Calculated properties

Q: What does r2SCAN meta-GGA give for Ga3LaPd2 (space group P6/mmm)?
A: The N(E) within ~0.4 eV of EF is 0.396 states/eV per atom.

Task: estimate the WC result for Co4MnNi3 (space group P-4m2).
Answer: N(E) within ~0.4 eV of EF 1.139 states/eV per atom, DOS spin polarization near EF -24.57 % and largest single-site spin moment (m_max) 2.845 Bohr magnetons

Q: What does GGA-PBEsol give for a neutral Ni vacancy (V_Ni) in Mn3Ni2Si (space group Fd-3m) (24 atoms per supercell)?
A: The N(E) within ~0.4 eV of EF is 0.831 states/eV per atom, the DOS spin polarization near EF is -23.26 %, the net magnetic moment of the simulation cell (spin only) is 41.92 Bohr magnetons and the largest single-site spin moment (m_max) is 3.239 Bohr magnetons.

Task: estimate the vdW-DF-C09 result for Hg substituting for Al (next to 3 Ag, 6 Al and 3 Cu) in AgCu2Al2 (space group R3m) (1 in 14).
Answer: N(E) within ~0.4 eV of EF 0.318 states/eV per atom

Q: What does r2SCAN meta-GGA give for Ga substituting for Si in LaRu3Si2 (space group P6/mmm) (8.33% Ga)?
A: The N(E) within ~0.4 eV of EF is 0.717 states/eV per atom.

Q: What does r2SCAN meta-GGA give for FeNiB (space group Fmmm)?
A: The N(E) within ~0.4 eV of EF is 0.594 states/eV per atom, the DOS spin polarization near EF is -42.15 % and the largest single-site spin moment (m_max) is 2.372 Bohr magnetons.

Task: estimate the GGA-PBEsol result for a neutral Ge vacancy (site 4 of 5) in SnSi4Ge5 (space group Cm) (30-atom cell).
Answer: N(E) within ~0.4 eV of EF 0.202 states/eV per atom

Q: What does GGA-PBEsol give for a neutral C vacancy (V_C) (next to 2 Nb and 3 Ta) in C2NbTa (space group P-6m2) (32 atoms per supercell)?
A: The N(E) within ~0.4 eV of EF is 0.396 states/eV per atom.